Computed values

Task: estimate the MVS result for BaSrCaFeO5 (space group Imm2) (at p = 2 GPa).
Answer: DOS near E_F (about ±0.2 eV) 0.283 states/eV per atom, spin polarization near the Fermi level 99.95 % and maximum local spin moment 3.458 μB

Task: estimate the AM05 result for Mn2CdGe (space group I4mm).
Answer: DOS near E_F (about ±0.2 eV) 0.594 states/eV per atom and mean Fermi velocity ⟨v_F⟩ 2.240 10⁵ m/s

Q: What does PBEsol give for WFe2Ni (space group P4/mmm) (at p = 5 GPa) (remark: doubtful: two programs disagree under PBEsol)?
A: The DOS near E_F (about ±0.2 eV) is 0.881 states/eV per atom.

Q: What does HSE06 give for K3NaN4Br2 (space group Cm)?
A: The DOS near E_F (about ±0.2 eV) is 0.326 states/eV per atom.

Q: What does PBEsol give for VFeCoSn (space group F-43m)?
A: The DOS near E_F (about ±0.2 eV) is 0.578 states/eV per atom, the mean Fermi velocity ⟨v_F⟩ is 1.803 10⁵ m/s, the spin polarization near the Fermi level is 79.78 %, the shear modulus (VRH average) is 62.47 GPa, the Young's modulus (Voigt–Reuss–Hill average) is 170.1 GPa and the elastic constant C11 is 259.6 GPa.

Task: estimate the GAM result for PdCuAl2 (space group Fm-3m).
Answer: DOS near E_F (about ±0.2 eV) 0.210 states/eV per atom, mean Fermi velocity ⟨v_F⟩ 11.83 10⁵ m/s, directionally averaged bare plasma frequency 7.396 eV and mean ρ_0 × λ over crystal directions 10.54 10⁻¹⁶ Ω m²

Task: estimate the LDA result for V2ZrS5Te (space group P3m1) (at the lattice parameters of V2MoS5Te).
Answer: DOS near E_F (about ±0.2 eV) 0.706 states/eV per atom, spin polarization near the Fermi level -11.97 % and maximum local spin moment 0.597 μB

Task: estimate the MVS result for Ba2HgGe (space group Fm-3m) (at the lattice parameters of Sr2HgGe).
Answer: DOS near E_F (about ±0.2 eV) 0.055 states/eV per atom

Task: estimate the LDA result for MgMnNi4Au2N2 (space group I4/mmm) (remark: not the ground state).
Answer: DOS near E_F (about ±0.2 eV) 0.594 states/eV per atom, spin polarization near the Fermi level -6.63 % and maximum local spin moment 3.014 μB

Task: estimate the HSE06 result for Ru3Mo3Al2 (space group R32).
Answer: DOS near E_F (about ±0.2 eV) 0.445 states/eV per atom, shear modulus (VRH average) 100.7 GPa, Young's modulus (Voigt–Reuss–Hill average) 266.9 GPa, elastic constant C11 380.3 GPa, elastic constant C12 194.2 GPa and elastic constant C13 191.4 GPa

Q: What does r2SCAN+rVV10 give for Zr4PtCu (space group Cmmm)?
A: The DOS near E_F (about ±0.2 eV) is 0.704 states/eV per atom.

Q: What does LDA (VWN) give for CaCdYZn (space group P4mm) (at the lattice parameters of CaMgYZn)?
A: The DOS near E_F (about ±0.2 eV) is 0.800 states/eV per atom and the mean Fermi velocity ⟨v_F⟩ is 3.441 10⁵ m/s.

Task: estimate the HLE17 result for Ba3CoN2O (space group P4/mmm).
Answer: DOS near E_F (about ±0.2 eV) 0.046 states/eV per atom, spin polarization near the Fermi level -88.79 % and maximum local spin moment 2.120 μB

Q: What does vdW-DF3-opt1 give for Ta2TiMoP4 (space group P3m1)?
A: The DOS near E_F (about ±0.2 eV) is 0.348 states/eV per atom.

Q: What does vdW-DF-cx give for Ta2HfVN4 (space group P4mm)?
A: The DOS near E_F (about ±0.2 eV) is 0.507 states/eV per atom.

Task: estimate the WC result for CsCl-type CoGa (+2% strain along the [001] axis, no transverse cell relaxation) (remark: doubtful: the average over energy may be far from the value at the Fermi level itself, and can even change the other way).
Answer: DOS near E_F (about ±0.2 eV) 0.673 states/eV per atom and mean Fermi velocity ⟨v_F⟩ 2.708 10⁵ m/s

Q: What does HSE06 give for ScRhNi2 (space group P4/mmm) (at the lattice parameters of ScRhPt2)?
A: The DOS near E_F (about ±0.2 eV) is 0.370 states/eV per atom, the spin polarization near the Fermi level is -41.35 % and the maximum local spin moment is 0.856 μB.

Q: What does r²SCAN give for NbVCN (space group P-6m2)?
A: The DOS near E_F (about ±0.2 eV) is 0.471 states/eV per atom, the spin polarization near the Fermi level is 17.87 % and the maximum local spin moment is 0.703 μB.

Q: What does WC give for TiVSi (space group P4/nmm)?
A: The DOS near E_F (about ±0.2 eV) is 0.535 states/eV per atom.

Q: What does LDA give for Hf2Nb3N4 (space group P-3m1)?
A: The DOS near E_F (about ±0.2 eV) is 0.352 states/eV per atom.

Q: What does HSE06 give for Mg5Zr3 (space group I4/mmm)?
A: The DOS near E_F (about ±0.2 eV) is 0.763 states/eV per atom.

Task: estimate the PBEsol result for W3Ir5 (space group Amm2) (at the lattice parameters of V3Ir5).
Answer: DOS near E_F (about ±0.2 eV) 0.522 states/eV per atom

Task: estimate the rev-vdW-DF2 result for SrRuSi3 (space group I4mm) (at the lattice parameters of SrRuGe3).
Answer: DOS near E_F (about ±0.2 eV) 0.579 states/eV per atom

Task: estimate the LDA result for MgCdHgSnO4 (space group Cm).
Answer: DOS near E_F (about ±0.2 eV) 0.113 states/eV per atom

Q: What does SCAN give for CoNiGeSi (space group Pmn21) (remark: doubtful)?
A: The DOS near E_F (about ±0.2 eV) is 0.304 states/eV per atom.

Task: estimate the r²SCAN result for CuLa2N2 (space group I4/mmm).
Answer: DOS near E_F (about ±0.2 eV) 0.319 states/eV per atom, directionally averaged bare plasma frequency 3.946 eV, ab-plane unscreened plasma frequency 4.129 eV, intraband plasma frequency ω_p (E ∥ c) 3.551 eV, mean ρ_0 × λ over crystal directions 18.77 10⁻¹⁶ Ω m² and basal-plane ρλ 16.97 10⁻¹⁶ Ω m²

Task: estimate the r²SCAN result for Mo2IrRh (space group P4/mmm) (+1.6% (001) biaxial strain).
Answer: DOS near E_F (about ±0.2 eV) 0.488 states/eV per atom, mean Fermi velocity ⟨v_F⟩ 7.193 10⁵ m/s, strain energy 12.08 meV per atom and average in-plane stress (tensile positive) 8.390 GPa

Task: estimate the OFR2 result for CrB-type NbB (space group Cmcm) (+4.5% biaxial strain in (010), no Poisson relaxation).
Answer: DOS near E_F (about ±0.2 eV) 0.240 states/eV per atom, mean Fermi velocity ⟨v_F⟩ 5.228 10⁵ m/s, strain energy 86.70 meV per atom and average in-plane stress (tensile positive) 24.87 GPa

Q: What does r²SCAN give for Ag3Cu (space group I4/mmm)?
A: The DOS near E_F (about ±0.2 eV) is 0.269 states/eV per atom and the mean Fermi velocity ⟨v_F⟩ is 13.28 10⁵ m/s.

Task: estimate the HISS result for LaNiPdAs2 (space group I-4m2).
Answer: DOS near E_F (about ±0.2 eV) 0.251 states/eV per atom

Q: What does HSE06 give for Co2HfSi2 (space group I4/mmm) (+2% biaxial strain in (110), no Poisson relaxation)?
A: The DOS near E_F (about ±0.2 eV) is 0.295 states/eV per atom, the strain energy is 15.91 meV per atom and the average in-plane stress (tensile positive) is 9.412 GPa.

Q: What does PBEsol give for CuCrSe2 (space group R3m) (at 5 GPa)?
A: The DOS near E_F (about ±0.2 eV) is 0.203 states/eV per atom, the mean Fermi velocity ⟨v_F⟩ is 2.028 10⁵ m/s, the spin polarization near the Fermi level is 48.71 % and the maximum local spin moment is 2.805 μB.